Formula  Symmetry  System  Functional  Remark  Result
amorphous Al₂O₃ film surface with an areal OH density of 7.2/nm²  -  reaction [CHO2]* + Mo(CO)6 → [CHO2]Mo(CO)5* + CO at a full inhibitor layer of HCOOH (bound by HCOOH + OH* → CHO2* + H2O; 4.5 per nm²), in-plane cell area 1.11 nm²  r²SCAN+rVV10  one patch of a glass that a learned potential made; the slab has a lower form  length of the reacting Mo–O bond in the transition-state structure 2.62 Å; length of the reacting Mo–C bond in the transition-state structure 2.68 Å
V_O in a-InGaZnO₄  -  168-atom cell, configuration 2  HISS  a learned potential made the glass; not checked against measurements  long-range migration enthalpy Em from the ground-state site, q = +2 1.58 eV
alpha-quartz SiO₂  P3₂21, #154  B_{Si}–V_{O} complex, charge +1, atom: O with 1 B at 1.35 Å and 1 Si at 1.60 Å, 1.4 Å from the defect  r²SCAN ΔSCF  such values missed their lab check  final-state term of the O 1s CLS (referenced to the defect-free bulk) 0.10 eV
pristine RuAl (110) facet  -  O atom (bonded to C, and to Ru of the surface; one of 3 alike) of intact adsorbed Mo(CO)6, adsorbate coverage of 1.00 per nm²  PBEsol ΔSCF on r²SCAN+rVV10 geometries  not checked against measurements; at best metastable, as a reacted form is lower  core-level shift (CLS) of O 1s, after addition of the surface's pre-adsorption work function, with respect to O bound to C in the free hexacarbonylmolybdenum(0) molecule -3.78 eV
otherwise clean 2×1-reconstructed Si(001) under an in-plane strain of +3.0%  -  reaction GeH3* → GeH2* + H* (decomposition of an adsorbed fragment; the group's H moves to a surface Si atom that is two bonds from its site, and its Ge atom bonds to a surface Si atom that is bonded to its site) at the two atoms of one dimer (Si-GeH3 and Si-H), in-plane supercell area 2.51 nm²  RPBE//r²SCAN+rVV10  not checked against measurements; a bare dimer is flat rather than buckled in some state; on this stretched face a flat dimer may be lower  reaction energy to the product at the most stable site found -0.72 eV
polar orthorhombic (Pca21) Hf0.5Zr0.5O2 with Y on 6.25% of the cation sites, compensating vacancies on 1.56% of the O sites and uncompensated vacancies on 3.12% of the O sites  -  stress-free, one quasi-random Hf15Zr15Y2O61 cell, single domain, axis 1 the long one and 3 along the polarization as counted from fluorite  LDA  not checked against measurements  33 component of the piezoelectric stress tensor e -1.88 C m⁻²; 31 component of the piezoelectric stress tensor e -0.74 C m⁻²; 32 component of the piezoelectric stress tensor e -1.43 C m⁻²; 15 component of the piezoelectric stress tensor e -0.09 C m⁻²; 24 component of the piezoelectric stress tensor e 0.69 C m⁻²
zinc-blende SiGe  -  N_{Si}, an ordered alloy, charge 0, spin 1/2, about Td symmetry, nucleus: Si with 4 Ge at 2.40 to 2.42 Å, 6.2 Å from the atom with the most spin, mean of 12 alike  r²SCAN on HSE06 geometries  -  ∫(ρ↑ − ρ↓) dV over the atom's Voronoi cell 0.009 electrons
the reaction SiHI3* → SiHI2* + I* on Si-terminated NbSi2(10-12)  -  -  harmonic transition-state theory on optB88-vdW//rev-vdW-DF2  the same calculation in rev-vdW-DF2 missed its lab check on barriers; an adsorbate has partly split; the barrier may be too low, as DFT didn't follow the whole path  log10 of the rate constant of the forward reaction in s⁻¹ at 200 °C 11.8; log10 of the rate constant of the forward reaction in s⁻¹ at 300 °C 11.9; log10 of the rate constant of the forward reaction in s⁻¹ at 400 °C 12.0
single Mo adatom on the Co(0001) surface alloy with 25 at.% Ag in the outermost layer  -  -  RPBE  functionals disagree on its spin; the added element's arrangement is assumed  d_min(adatom–Co) at the lowest-energy adsorption site 2.27 Å; vertical distance above the outermost atom of the clean surface, at the minimum-energy site 0.92 Å; Bader charge at the preferred adsorption site 0.36 e; magnitude of the Hirshfeld atomic spin population N↑ − N↓ of the adatom at the minimum-energy site 0.94 Bohr magnetons
gas-phase reaction TaBr5 + NH3 → TaBr4(NH2) + HBr  -  -  ωB97M-V//PBE0-D3(BJ)  not checked against measurements  ΔH_298K for the reaction 10.2 kJ mol⁻¹; G(products) − G(reactants) at 298 K and 1 bar 9 kJ mol⁻¹; G(products) − G(reactants) at 500 K and 1 bar 7 kJ mol⁻¹; G(products) − G(reactants) at 700 K and 1 bar 4 kJ mol⁻¹
reaction Ni(CH2CHCH2)(Cp)* → Ni(CH2CCH2)(Cp)* + H* on Ni-terminated δ-Ni2Si(100) (axes b < a < c)  -  -  RPBE//rev-vdW-DF2  the barrier may be too low, as DFT didn't follow the whole path; DFT didn't follow the whole path  activation energy from the adsorbed reactant 1.68 eV; ETS − E(gas-phase reactant) 0.39 eV
the reaction HN(CH3)2* → CH3NHCH2* + H* on Ru(10-11)  -  -  r²SCAN+rVV10//rev-vdW-DF2  the same calculation in rev-vdW-DF2 missed its lab check  activation energy from the adsorbed reactant 0.55 eV; ETS − E(gas-phase reactant) -1.13 eV
the gas-phase ion-pair formation e⁻ + Sb(CF3) → Sb⁺ + CF3⁻ + e⁻  -  -  ωB97M-V//ωB97X-D3(BJ)  not checked against measurements; an atom's spin-orbit lowering may be too small  thermodynamic energy threshold E_thr at 0 K 8.88 eV
a-Si₃N₄ with 4.3 NH₂/nm² and 4.3 NH/nm²  -  reaction Mo(PhEt)2 → Mo(PhEt)* + PhEt (Mo(PhEt)2 = bis(ethylbenzene)molybdenum) at a full inhibitor layer of acetylacetone (enol) (bound by Hacac + NH2* → C5H7O2* + NH3; 3.4 per nm²), in-plane cell area 1.16 nm², pressure of the gas 10 Pa  transition-state theory on HSE06-D3(BJ)//r²SCAN+rVV10  not checked against measurements; from a constrained structure, not a true saddle; its edge-sharing tetrahedra may be unusually reactive; its electronic state is in doubt; one patch of a glass that a learned potential made; the slab has a lower form; with estimated vibrations  log10 of the rate constant from the adsorbed state in s⁻¹ at 250 °C -71.1
gaseous CdF  -  -  PBE0-D3(BJ)  -  interatomic distance between the central cadmium atom and the fluorine atom of the ligand 1.993 Å; IAO charge on the central Cd 0.83 e; net atomic charge of the central cadmium atom by Bader partitioning 0.71 e
monoclinic HfO2  P21/c  Al on Hf's site next to interstitial H, charge -1, spin 1/2, about C1 symmetry, nucleus: Al with 6 O at 1.87 to 2.13 Å, part of the defect, 4.24 Å from the atom with the most spin  HSE06  this charge is never the stable one; the isotropic part lacks core polarization  principal ²⁷Al hyperfine coupling of smallest magnitude 0.39 MHz; ²⁷Al principal hyperfine constant Aii (middle in magnitude) 0.45 MHz; ²⁷Al principal hyperfine constant Aii (largest in magnitude) 0.76 MHz
clean W(110) surface  -  tricarbonyl(cycloheptatriene)molybdenum adsorbed on a full inhibitor layer of acetylacetone (enol) (bound by Hacac → C5H7O2* + ½ H2; 2.7 per nm²), in-plane cell area 1.48 nm²  transition-state theory on optB88-vdW//r²SCAN+rVV10  not checked against measurements; with estimated vibrations  Arrhenius activation energy Ea,des for desorption of the intact molecule, T = 250 °C 0.64 eV; log10 of the molecular desorption rate constant in s⁻¹ at 150 °C 10.3; log10 of the molecular desorption rate constant in s⁻¹ at 250 °C 11.8; log10 of the molecular desorption rate constant in s⁻¹ at 350 °C 12.8
clean Cu(111) surface  -  reaction [C2H5O]* + HfCl4 → Cl* + [C2H5O]HfCl3 at a full inhibitor layer of ethanol (bound by EtOH → C2H5O* + ½ H2; 4.7 per nm²), in-plane cell area 1.48 nm²  optB88-vdW//r²SCAN+rVV10  not checked against measurements  energy change of reaction from isolated reactants to adsorbed products -1.74 eV; reaction energy between isolated reactants and isolated products -0.89 eV
gas-phase oxidative-addition pathway from Co(CO)₃ + H₂ to CoH₂(CO)₃  -  -  ωB97M-V//ωB97X-D3(BJ)  this method missed its lab check on transition metals' reaction enthalpies; a species has a lower, rearranged form; the path may end in a higher isomer of the product  298 K reaction enthalpy 7.3 kJ mol⁻¹; Gibbs free energy of reaction at 100 °C and 1 bar 50.0 kJ mol⁻¹; Gibbs free energy of reaction at 200 °C and 1 bar 61.6 kJ mol⁻¹; Gibbs free energy of reaction at 300 °C and 1 bar 73.3 kJ mol⁻¹; Gibbs free energy of reaction at 400 °C and 1 bar 84.9 kJ mol⁻¹
Mo(110)-(2×1) with 0.5 ML of O in threefold hollow sites  -  surface Mo atom (bonded to O and 10 Mo, and to C of the adsorbate; 1.2 Å below the adsorbate-free surface's top heavy atom) beside intact adsorbed CO2, adsorbate coverage of 0.89 per nm²  RPBE ΔSCF on r²SCAN+rVV10 geometries  -  Mo 3d5/2 core-level binding energy (CLBE, Fermi-level reference, aligned to one measured peak) 227.86 eV; Mo 3d5/2 chemical shift referenced to the substrate's own Mo 3d5/2 line -0.04 eV
beta-SiC  -  S_{C}, +2 charge state, excluding phonon scattering by free carriers  HSE06 (partly with r²SCAN force constants) + T-matrix and Boltzmann transport  the same calculation in r2SCAN missed its lab check on dopants that give free carriers; the defect's scattering is probably a little low; may not be converged in the phonon mesh  threshold defect concentration (10% decrease in lattice thermal conductivity κ_lat, 300 K) 9e+18 cm⁻³; threshold defect concentration (50% decrease in lattice thermal conductivity κ_lat, 300 K) 2.2e+20 cm⁻³
gas-phase reaction Cu(dmap)2 → CuH(dmap) + CH3N(CH3)CH2C(CH3)O  -  dmap: 1-dimethylamino-2-propoxide  rev-vdW-DF2//PBE0-D3(BJ)  the same calculation in ωB97M-V missed its lab check on main-group barriers; the saddle lies below the separated products  activation enthalpy of an individual reaction step at 298 K 122.4 kJ mol⁻¹
the reaction HCO* → CO* + H* on Si-terminated PtSi(011) (axes b < a < c)  -  -  rev-vdW-DF2  not checked against measurements  reaction energy at infinite separation of the adsorbed species 0.00 eV
ZB GaAs  -  Ni_{Ga}, defect density 1e20 cm-3, -1 charge state, 2 unpaired spins, 300 K, BTE-RTA, electron-phonon scattering not included  r²SCAN + T-matrix and Boltzmann transport  this method missed its lab check on dopants that give free carriers; the defect's scattering is probably a little low; leaves out scattering by the defect's spin or reorientation  frequency at which the cumulative κL reaches 50% of its total 2.3 THz; cutoff phonon mean free path for 50% accumulation of κ_lat 82 nm